the net ALD reaction Ni(PF3)4(g) + 2/3 Si3H8(g) → NiSi2(s) + 8/3 H2(g) + 4 PF3(g) was studied in ωB97M-V with measured sublimation enthalpies and rev-vdW-DF2's formation energy of the solid (remark: this method missed its lab check), where its ΔrH(298 K) equals -0.55 eV. Within ωB97M(2) with measured sublimation enthalpies, the reaction Ru(EtCp)(dmpd)(g) + 28 O3(g) → Ru(s) + 14 CO2(g) + 10 H2(g) + 28 O2(g) (dmpd: 2,4-dimethylpentadienyl) (remark: the same calculation in ωB97M-V missed its lab check) is found to have a ΔrH(298 K) of -108.84 eV. the reaction 2 Ni(CH2CHCH2)Cp(g) + SiH4(g) → Ni2Si(s) + 2 CpH(g) + 2 CH3CHCH2(g) was studied in CCSD(T) with measured sublimation enthalpies and rev-vdW-DF2's formation energy of the solid, where its ΔrH(298 K) equals -2.89 eV. Within CCSD(T) with measured sublimation enthalpies and rev-vdW-DF2's formation energy of the solid, the reaction Nb(CH3)3Cl2(g) + 6 SiH3Cl(g) → NbSi2(s) + 3 SiH2Cl2(g) + SiCl2(g) + 9/2 H2(g) + 3 CH4(g) is found to have a ΔrH(298 K) of -4.16 eV. the reaction 4 Al(CH3)3(g) + 1/2 [ScI3]2(g) → Al3Sc(s) + AlI3(g) + 6 C2H6(g) was studied in ωB97M(2) with measured sublimation enthalpies and rev-vdW-DF2's formation energy of the solid (remark: the same calculation in ωB97M-V missed its lab check), where its ΔrH(298 K) equals -2.62 eV. the reaction 2 MoOCl3(g) + 2/3 B2H6(g) → Mo(s) + MoO2Cl2(g) + 4/3 BCl3(g) + 2 H2(g) was studied in ωB97M(2) with measured sublimation enthalpies (remark: the same calculation in ωB97M-V missed its lab check), where its ΔrH(298 K) equals -2.28 eV. the reaction IrCp(CO)2(g) + 5/8 N2H4(g) → Ir(s) + 3/4 CpH(g) + 5/4 HCN(g) + 2 CO(g) + 7/8 H2(g) was studied in ωB97M-V with measured sublimation enthalpies (remark: this method missed its lab check), where its ΔrH(298 K) equals 1.63 eV. the reaction 3 Ir(CH2CHCH2)(CO)3(g) + 5 SiH3CH3(g) → Ir3Si5(s) + 3 CH3CHCH2(g) + 5/2 C2H4(g) + 9 CO(g) + 17/2 H2(g) was studied in ωB97M-V with measured sublimation enthalpies and rev-vdW-DF2's formation energy of the solid (remark: this method missed its lab check), where its ΔrH(298 K) equals 0.50 eV.